First-principles data

[DFT-r2SCAN] ScPtZnAl intermetallic [F4̄3m, no. 216]: ε″ (interband, 0.5 eV) = 0.85, ε″ (interband, 0.75 eV) = 0.38, ε″ (interband, 1 eV) = 7.1, ε″ (interband, 1.25 eV) = 53, ε″ (interband, 1.5 eV) = 53, ε″ (interband, 2 eV) = 14
[DFT-r2SCAN] scandium platinum phosphide (Sc₂PtP) [Amm2, no. 38]: ε″ (interband, 0.5 eV) = 12, ε″ (interband, 0.75 eV) = 21, ε″ (interband, 1 eV) = 13, ε″ (interband, 1.25 eV) = 14, ε″ (interband, 1.5 eV) = 16, ε″ (interband, 2 eV) = 15